Calculated properties

- CuNb₅(110) surface (No. 123), 9.3 Å film: DFT-LDA (remark: doubtful: it includes the strain energy of another functional's geometry) surface energy γ 2.57 J/m^2